Simulation summary

| compound | symmetry | case | method | remark | result |
|---|---|---|---|---|---|
| Al₇BN₈ | Cm | Sn-for-Al substitution (Sn_{Al}), ordered alloy, Wyckoff position 4b, coordinated by 4 N at an average distance of 1.90 Å | HSE06 hybrid DFT | a charge may not be stable; this method missed its lab check on levels | full width at half maximum of the emission band at room temperature for hole capture at charge 0 0.77 eV |
| orthorhombic GeSe | - | N-for-Se substitution (N_{Se}) | HSE06 hybrid DFT | not converged with the cell's size; a charge may not be stable; not checked against measurements | PL FWHM (300 K, electron capture, initial charge 0) 0.35 eV |
| monoclinic HfO₂ | P2₁/c | Nb-for-Hf substitution (Nb_{Hf}) | DD-RSH-CAM | this method missed its lab check on levels | full width at half maximum of the emission band at room temperature for hole capture at charge 0 0.70 eV |
| ZnInGaO4 | R3m | Ir on Ga's site | HSE06 hybrid DFT | - | full width at half maximum of the emission band at room temperature for hole capture at charge 0 0.59 eV |
| cristobalite-like GeSe2 | I-42d | C on Se's site | DD-RSH-CAM | - | full width at half maximum of the emission band at room temperature for hole capture at charge -2 0.37 eV |
| B-Nb₂O₅ | C2/c | Na interstitial (Naᵢ) | DD-RSH-CAM | a lower state may be missing; this method missed its lab check on levels | full width at half maximum of the emission band at room temperature for hole capture at charge 0 0.67 eV |
| InAl₇N₈ | Cm | Na-for-Al substitution (Na_{Al}), chemically ordered alloy, 2a site, 4 N neighbors, mean bond length 1.91 Å | DD-RSH-CAM | - | PL FWHM (300 K, electron capture, initial charge -1) 0.55 eV |
| zinc blende ZnSe | F4̄3m | P-for-Zn substitution (P_{Zn}) | HSE06 hybrid DFT | - | full width at half maximum of the emission band at room temperature for hole capture at charge 0 0.51 eV |
| ferroelectric LiNbO₃ | - | Ta-for-Li substitution (Ta_{Li}) | HSE06 hybrid DFT | - | full width at half maximum of the emission band at room temperature for hole capture at charge +3 0.58 eV |
| rock salt MgO | - | P-for-O substitution (P_{O}) | HSE06 hybrid DFT | not checked against measurements | PL FWHM (300 K, electron capture, initial charge 0) 0.73 eV |
| GaAl₇N₈ | Cm | Be-for-Al substitution (Be_{Al}), ordered alloy, Wyckoff position 4b, coordinated by 4 N at an average distance of 1.89 Å | HSE06 hybrid DFT | not checked against measurements | PL FWHM (300 K, electron capture, initial charge 0) 0.70 eV |
| α-Al₂O₃ | R3̄c | Ag interstitial (Agᵢ) | DD-RSH-CAM | a lower state may be missing; the guest may have taken a host atom's site; the carriers may be the host's own; this method missed its lab check on levels | PL FWHM (300 K, electron capture, initial charge +2) 0.88 eV |
| rutile TiO₂ | P4₂/mnm | Cl-for-O substitution (Cl_{O}) | DD-RSH-CAM | this method missed its lab check on levels | full width at half maximum of the emission band at room temperature for hole capture at charge 0 0.71 eV |
| hexagonal GaN | - | Ir-for-Ga substitution (Ir_{Ga}) | DD-RSH-CAM | - | PL FWHM (300 K, electron capture, initial charge +2) 0.57 eV |
| m-ZrO₂ | - | Ti interstitial (Tiᵢ) | DD-RSH-CAM | a lower state may be missing; this method missed its lab check on levels | full width at half maximum of the emission band at room temperature for hole capture at charge +3 0.78 eV |
| A-type La₂O₃ | - | Re-for-La substitution (Re_{La}) | DD-RSH-CAM | - | PL FWHM (300 K, electron capture, initial charge +3) 0.86 eV |
| zinc-blende InP | F-43m | Au on In's site | DD-RSH-CAM | may be too deep | full width at half maximum of the emission band at room temperature for hole capture at charge -2 0.20 eV |
| B3 AlAs | - | Pb-for-Al substitution (Pb_{Al}) | DD-RSH-CAM | a lower state may be missing; this method missed its lab check on levels | full width at half maximum of the emission band at room temperature for hole capture at charge 0 0.26 eV |
| cuprite Cu₂O | - | P-for-O substitution (P_{O}) | HSE06 hybrid DFT | not checked against measurements | PL FWHM (300 K, electron capture, initial charge 0) 0.24 eV |
| In₃AlAs₄ | P4̄3m | Cr-for-Al substitution (Cr_{Al}), chemically ordered alloy | DD-RSH-CAM | this method missed its lab check on levels | PL FWHM (300 K, electron capture, initial charge 0) 0.24 eV |
| 4H-SiC | P6₃mc | Co-for-Si substitution (Co_{Si}), Wyckoff 2b site, 4-fold coordinated by C, mean neighbour distance 1.89 Å | DD-RSH-CAM | this method missed its lab check on levels | full width at half maximum of the emission band at room temperature for hole capture at charge -2 0.42 eV |
| bixbyite Y₂O₃ | - | Ru-for-Y substitution (Ru_{Y}), 8a site, CN = 6 (O), d_avg = 2.28 Å | DD-RSH-CAM | - | full width at half maximum of the emission band at room temperature for hole capture at charge 0 0.68 eV |
| zinc blende GaP | F4̄3m | Fe-for-Ga substitution (Fe_{Ga}) | DD-RSH-CAM | this method missed its lab check on levels | PL FWHM (300 K, electron capture, initial charge 0) 0.21 eV |
| HfZrO₄ | Cmmm | Ti-for-Zr substitution (Ti_{Zr}) | DD-RSH-CAM | this method missed its lab check on levels | full width at half maximum of the emission band at room temperature for hole capture at charge -1 0.78 eV |
| zircon (ZrSiO₄) | - | Li interstitial (Liᵢ) | DD-RSH-CAM | a lower state may be missing; this method missed its lab check on levels | full width at half maximum of the emission band at room temperature for hole capture at charge 0 0.72 eV |
| argutite (GeO₂) | - | Na-for-Ge substitution (Na_{Ge}) | DD-RSH-CAM | - | PL FWHM (300 K, electron capture, initial charge -2) 0.80 eV |
| α-BeO | - | B-for-O substitution (B_{O}) | HSE06 hybrid DFT | - | full width at half maximum of the emission band at room temperature for hole capture at charge -1 0.94 eV |
| monoclinic Ga₂O₃ | - | Cr-for-Ga substitution (Cr_{Ga}), 4i Wyckoff site, 6 O neighbours, mean distance 2.00 Å | HSE06 hybrid DFT | this method missed its lab check on levels | PL FWHM (300 K, electron capture, initial charge +1) 0.71 eV |
| wurtzite CdS | P6₃mc | Sb-for-Cd substitution (Sb_{Cd}) | HSE06 hybrid DFT | a charge may not be stable | PL FWHM (300 K, electron capture, initial charge +2) 0.41 eV |
| tetragonal perovskite BaTiO₃ | - | Cr-for-Ti substitution (Cr_{Ti}) | HSE06 hybrid DFT | the perfect host is probably unstable at 0 K; a charge may not be stable; this method missed its lab check on levels | PL FWHM (300 K, electron capture, initial charge 0) 0.81 eV |
| ScAl₇N₈ | Cm | C-for-N substitution (C_{N}), at the 4b lattice site of an ordered alloy, surrounded by 3 aluminum and 1 scandium atoms averaging 1.91 Å from the site | HSE06 hybrid DFT | not checked against measurements | PL FWHM (300 K, electron capture, initial charge 0) 0.59 eV |
| c-BAs | - | C-for-B substitution (C_{B}) | HSE06 hybrid DFT | this method missed its lab check on levels | full width at half maximum of the emission band at room temperature for hole capture at charge 0 0.21 eV |